formula  symmetry  functional  computed band gap [eV]
GaAlS2Se  Cmc21  rev-vdW-DF2  1.1